According to r²SCAN+rVV10, the reaction N-H* + SiMe3(NMe2) → N-SiMe3* + HNMe2 (first ligand exchange) on TiN(111), with a full layer of NH in the places of the next N (0.93 nm² cell) has a d(H–N) at the TS (bond formed) of 1.05 Å, a d(Si–N) at the TS (bond formed) of 2.07 Å, a R(N-H) in the transition-state geometry, bond broken of 1.65 Å, a R(Si-N) in the transition-state geometry, bond broken of 2.04 Å and a lower bound on the TS imaginary frequency of 64 cm-1.